Computed values

With PBEsol, we obtain for diffusion of the Si vacancy along the (101) twin boundary in MnP-type NiSi (remark: not checked against measurements) an energy of the defect at the boundary minus that of the same defect in bulk NiSi of 0.11 eV.